First-principles data

diffusion Monte Carlo on cohesion (with LDA's fixed nodes) run on SiSeS in Ima2 finished: cohesive energy by diffusion Monte Carlo = 4.03 eV per atom
r2SCAN+rVV10 run on RbTe4 in P21/c finished: bulk modulus = 18 GPa
AFQMC on cohesion (with the RPA's size correction) run on Ba3Sb2O8 in R-3m finished: cohesive energy by AFQMC = 4.908 eV per atom, share of the cohesive energy that comes from correlation = 44 %
DFT-HSE06 run on PtCrO4 in Cmmm finished: largest atomic moment = 1.74 μB, magnetisation = 0.00 T, lead of parallel spins over the best other order = -2 meV per magnetic atom